First-principles data

compound	system	method	remark	result
bilayer of GaSe-type In2SSe (Se-In-In-S from the bottom) on GaSe-type In2SSe (S-In-In-Se from the bottom) with its upper layer shifted 7/12 of the cell's long diagonal from AbbA AccA stacking	sites lettered from the bottom, anions in capitals, AbbA BaaB is at 1/3	r2SCAN+rVV10	not checked against measurements	relative stacking energy (reference: AbbA BaaB) 12.28 meV per unit cell; interlayer gap Δz between the interfacial atomic planes 3.221 Å
antiparallel bilayer of GaSe-type InTe midway between AbbA BaaB and AbbA CbbC stacking	site order: bottom to top, uppercase = anion	HSE06-D3(BJ) on r2SCAN+rVV10 geometries	not checked against measurements; sensitive to the layer spacing, which this method didn't relax	relative stacking energy (reference: AbbA BaaB) 30.83 meV per unit cell